3C-SiC, Mn_{Si}, 3C polytype, charge +1, spin 1, about Td symmetry, nucleus: Si with 4 C at 1.88 to 1.89 Å, 4.36 Å from the atom with the most spin, mean of 6 alike; DD-PBE0 on HSE06 geometries (remark: may be spin-contaminated; the isotropic part lacks core polarization); ²⁹Si isotropic hf coupling (Axx + Ayy + Azz)/3 -0.54 MHz; silicon-29 dipolar hyperfine coupling constant (A∥ − A_iso)/2 -0.22 MHz